[DFT-r2SCAN] orthorhombic tin tungstate: average Bader charge of Sn = 1.54 e, average Bader charge of W = 3.12 e, average Bader charge of O = -1.16 e
[r2SCAN+rVV10] köttigite (Zn₃(AsO₄)₂·8H₂O): average Bader charge of Zn = 1.42 e, average Bader charge of H = 0.64 e, average Bader charge of As = 2.80 e, average Bader charge of O = -1.25 e